Simulation summary

rev-vdW-DF2 run on surface reaction TiBr(ads) → Ti(ads) + Br(ads) on Si-terminated C49-phase TiSi2(021) (a < c < b setting) (remark: the surface itself rearranges) finished: breaking Ti-Br bond distance at the TS = 2.99 Å, transition-state imaginary-mode wavenumber with immobile slab atoms, sign dropped = 49 cm^-1, transition-state net Bader charge of the adsorbate = 0.40 e, zero-point energy correction to the forward activation energy = -0.01 eV
rev-vdW-DF2 run on TiBr4* + H* → TiBr3* + HBr* on the Si-terminated TiSi(210) surface (b < c < a) (remark: the barrier may be too low, as DFT didn't follow the whole path) finished: breaking Ti-Br bond distance at the TS = 3.33 Å, forming Br-H bond distance at the TS = 1.55 Å, transition-state imaginary-mode wavenumber with immobile slab atoms, sign dropped = 37 cm^-1, transition-state net Bader charge of the adsorbate = -0.37 e, zero-point energy correction to the forward activation energy = -0.02 eV
rev-vdW-DF2 run on reaction of adsorbed TiBr4 with adsorbed AlCl3 to give adsorbed AlBrCl3 and adsorbed TiBr3 on Al-terminated γ-TiAl(110) (remark: close to its periodic image, so may depend on the cell's size; further bonds break past the saddle) finished: breaking Ti-Br bond distance at the TS = 3.98 Å, forming Br-Al bond distance at the TS = 3.11 Å, transition-state imaginary-mode wavenumber with immobile slab atoms, sign dropped = 52 cm^-1, transition-state net Bader charge of the adsorbate = -2.95 e, zero-point energy correction to the forward activation energy = -0.01 eV
rev-vdW-DF2 run on bond-breaking step that turns adsorbed Ti(NH)Br2 into adsorbed Ti(NH)Br plus bromine adatom on N/Ti-terminated TiN(100) finished: breaking Ti-Br bond distance at the TS = 3.71 Å, transition-state imaginary-mode wavenumber with immobile slab atoms, sign dropped = 33 cm^-1, transition-state net Bader charge of the adsorbate = -0.79 e, zero-point energy correction to the forward activation energy = -0.01 eV